1. OH-terminated α-Al<sub>2</sub>O<sub>3</sub>(0001) with 15.3 bridging OH nm⁻², band of the Al-O stretch of OH bonded to two Al (one mode per cell) at the reacting site after the step O-H* + SiMe2(NMe2)2 → O-SiMe2(NMe2)* + HNMe2, 1.4 nm² supercell: r2SCAN+rVV10 (remark: not checked against measurements; the product may have lower forms; less sure, as it couples to atoms that were held) IR intensity per cell from the dynamic dipole normal to the surface 25 km/mol
2. α-cristobalite SiO2(101) with 4.9 single silanols per nm², band of the Si-O stretch of OH bonded to Si (mixed with the symmetric N-C stretch of CH3 bonded to N; one mode per cell) at the reacting site after the step O-H* + HfCp(NMe2)3 → O-Hf(NMe2)3* + CpH, 1.6 nm² cell: PBEsol (remark: not checked against measurements; the product may have lower forms) IR intensity per cell from the dynamic dipole normal to the surface 26 km/mol
3. Ru(0001) with no preadsorbed species, band of the skeletal bend at C bonded to two C and O (mixed with the Cu-O stretch of O bonded to C and Cu; the 4th highest in wavenumber of 4 such; one mode per cell) at the reacting site after the step Cu(acac)2 → Cu(acac)* + acac*, 1.0 nm² supercell: r2SCAN+rVV10 (remark: not checked against measurements; the product may have lower forms) IR intensity per cell from the dynamic dipole normal to the surface 0.6 km/mol
4. amorphous InGaZnO<sub>4</sub> surface model (OH coverage = 6.9 nm⁻²), band of the Ga-O stretch of O bonded to Ga and Mo (mixed with the Mo-O stretch of O bonded to Ga and Mo; one mode per cell) at the reacting site after the step O-H* + MoO2Cl2 → O-MoO2Cl* + HCl, 1.2 nm² supercell: rev-vdW-DF2 (remark: not checked against measurements; one small patch, and a learned potential made the glass; the product may have lower forms; less sure, as it couples to atoms that were held) IR intensity per cell from the dynamic dipole normal to the surface 6.3 km/mol
5. Si(100)-(2×1), with one NH2 and one H on each dimer, and every NH2 on the same side of the row, band of the bend of NH bonded to Hf and Si (mixed with the N-C stretch of CH3 bonded to N; 2 modes per cell) at the reacting site after the step N-H* + Hf(NEtMe)4 → N-Hf(NEtMe)3* + HNEtMe, 1.2 nm² cell: PBEsol (remark: not checked against measurements; the product may have lower forms; rough, from few k-points) absolute IR intensity A per cell (E ∥ surface, both directions summed) 340 km/mol
6. β-Si<sub>3</sub>N<sub>4</sub>(0001) surface terminated with 6.0 NH<sub>2</sub> and 6.0 NH per nm², band of the wag of NH2 bonded to two Si (mixed with the twist of NH2 bonded to two Si; one mode per cell) at the reacting site before the step N-MoCl4* + NH3 → N-MoCl3(NH2)* + HCl (earlier: MoCl5 binds at N-H and loses Cl as HCl; one surface proton had also moved), 1.5 nm² supercell: PBEsol (remark: not checked against measurements) IR intensity per cell from the dynamic dipole normal to the surface 12 km/mol
7. (2×2)-O/Ir(111), 0.25 ML in fcc hollow sites, band of the rock of CH2 bonded to C and Ir (mixed with the skeletal bend at C bonded to three C and Ru; one mode per cell) at the reacting site after the step Ru(EtCp)2 → C14H17Ru* + H* (Ru(EtCp)2 dissociates at a C-H bond of an ethyl's CH3), 1.0 nm² supercell: r2SCAN+rVV10 (remark: not checked against measurements; the product may have lower forms) IR intensity per cell from the dynamic dipole normal to the surface 0.1 km/mol
8. dimerized 2×1 (100) surface of Si<sub>0.5</sub>Ge<sub>0.5</sub> with one hydrogen atom chemisorbed on each dimer atom, band of the umbrella of CH3 bonded to C (3 modes per cell) at the reacting site after the step Si-H* + Hf(NEtMe)4 → Si-Hf(NEtMe)3* + HNEtMe, 1.2 nm² supercell: r2SCAN+rVV10 (remark: not checked against measurements; one random arrangement of the alloy; the product may have lower forms) IR intensity per cell from the dynamic dipole normal to the surface 3.8 km/mol
9. Mo(110) with no preadsorbed species, band of the torsion of CH3 bonded to three Mo (one mode per cell) at the reacting site after the step InMe3 → InMe2* + Me*, 1.1 nm² supercell: PBEsol (remark: not checked against measurements; the product may have lower forms) IR intensity per cell from the dynamic dipole normal to the surface 0.1 km/mol
10. GaN(10-10) surface with each top-layer Ga capped by one NH<sub>2</sub> and each top-layer N by one H, band of the wag of NH2 bonded to Ga (mixed with the Ga-N stretch of NH2 bonded to Ga; the lower in wavenumber of 2 such; one mode per cell) at the reacting site after the step N-H* + HfCl4 → N-HfCl3* + HCl, 1.0 nm² supercell: r2SCAN+rVV10 (remark: not checked against measurements; the product may have lower forms; less sure, as it couples to atoms that were held) IR intensity per cell from the dynamic dipole normal to the surface 14 km/mol
11. hydroxylated (-111)-oriented monoclinic HfO<sub>2</sub> surface with 2.3 × 10¹⁴ terminal and 2.3 × 10¹⁴ bridging OH per cm², band of the torsion of OH bonded to Hf (mixed with the motion of the slab's own bonds; one mode per cell) at the reacting site before the step O-H* + Si2Cl6 → O-Si(SiCl3)Cl2* + HCl (SiCl3 = trichlorosilyl), 1.3 nm² supercell: PBEsol (remark: not checked against measurements; less sure, as it couples to atoms that were held; rough, from few k-points) absolute IR intensity A per cell (E ∥ surface, both directions summed) 200 km/mol
12. W(110) with no preadsorbed species, band of the skeletal bend at Si bonded to three C and three W (mixed with the W-C stretch of CH3 bonded to Si and W; symmetric W-Si stretch of Si bonded to three C and three W; one mode per cell) at the reacting site after the step SiMe3(NMe2) → SiMe3* + NMe2*, 1.1 nm² supercell: r2SCAN+rVV10 (remark: not checked against measurements; the product may have lower forms) IR intensity per cell from the dynamic dipole normal to the surface 4.7 km/mol